Simulation summary

At the r2SCAN+rVV10 level, a freestanding anatase-phase (I41/amd) TiO2 nanosheet with (101) faces and 6 cation layers (2 × 1 lateral supercell, no passivation, Sm_Ti ×2 and V_O ×1 per 39 Å² cell, dopants in the outermost cation plane) (remark: not checked against measurements) shows a layer-resolved mean bond-vector change on doping, cation layer 1 from the dopant side of 0.86 angstrom, a layer-resolved mean bond-vector change on doping, cation layer 2 from the dopant side of 0.29 angstrom, a layer-resolved mean bond-vector change on doping, cation layer 3 from the dopant side of 0.08 angstrom, a layer-resolved mean bond-vector change on doping, cation layer 4 from the dopant side of 0.04 angstrom, a layer-resolved mean bond-vector change on doping, cation layer 5 from the dopant side of 0.02 angstrom and a layer-resolved mean bond-vector change on doping, cation layer 6 from the dopant side of 0.01 angstrom.
According to r²SCAN, interfacial diffusion of Pd at the Cu(111)/TaN(0001) coincidence interface with N-terminated WC-type TaN (4:3 lattice match, 30° rotation, strains of -0.6% and -0.6% in TaN) (remark: this method missed its lab check; an idealized interface) has an energy difference between substitutional Pd and the most stable state of Pd there of 0.00 eV and an energy of the Pd_Cu–V_Cu pair relative to the most stable Pd state there of 0.40 eV.
According to HISS, a tantalum-for-gallium substitution in cubic gallium(III) arsenide (net spin moment: 1 μB for charge +1, 2 μB for charge 0) (remark: this method missed its lab check) has an ε(0/1+) − E_v of 0.62 eV and an E_c − ε(0/1+) of 1.09 eV.
According to RPBE ΔSCF on r2SCAN+rVV10 geometries, a surface Al atom (bonded to 9 Al, and to C of the adsorbate; 0.3 Å above the adsorbate-free surface's top heavy atom) beside intact adsorbed hexafluorobutadiene on Al(111) (clean surface) (surface coverage 0.91 nm⁻²) (remark: its lab check passed, but had no case like this; at best metastable, as a reacted form is lower) has an Al 2p3/2 BE (vs. E_F, one-point calibration to experiment) of 72.59 eV and an aluminum 2p3/2 core-electron binding energy shift (ΔCEBE) from the same level in the substrate of -0.06 eV.
At the r²SCAN level, Nb at the Σ5 (001) twist grain boundary in fcc Rh (one solute atom per 0.72 nm²) (remark: this method missed its lab check) shows a segregation energy at the preferred site with respect to the substitutional position in bulk Rh (negative = exothermic) of -0.19 eV.
According to HSE06 on r2SCAN geometries, an In atom (with a share of the trapped electrons; neighbours O at 2.12, 2.21, 2.23, 2.34 and 2.41 Å; nearest metal In at 2.78 Å; 2.61 Å from the defect) at interstitial H (charge -1; as a hydroxyl; nearest metals Ga at 2.4 Å, Ga at 2.6 Å, In at 2.6 Å, Ga at 2.7 Å and In at 3.0 Å) in amorphous In-Ga-O with In:Ga = 1:2 (remark: such values missed their lab check, which had only other elements; a learned potential made the glass; metals trap two of the electrons, and in HSE06 such forms are almost never as stable as charge +1) has a ¹¹⁵In NMR quadrupolar coupling parameter C_Q of 297 MHz and an asymmetry parameter η of the electric field gradient tensor of 0.78.
According to r2SCAN+rVV10, polar orthorhombic (Pca21) Hf0.5Zr0.5O2 with Ba on 3.12% of the cation sites and Ta on 6.25% of the cation sites (fully relaxed at zero stress, one Zr15Hf14Ta2BaO64 special quasirandom structure, uniform switching path that exchanges the polar and spacer layers) has a mean anion displacement between the two polarization states, relative to the cations of 0.580 angstrom and an effective charge of an anion over its travel of -1.96 e.
At the r2SCAN with HSE06 band edges level, a palladium-for-scandium substitution in monoclinic ordered Sc0.125Al0.875N (space group Cm) (ordered alloy) (remark: a charge may not be stable; the carriers may be the host's own) shows a most positive thermodynamically stable charge state of 3 e.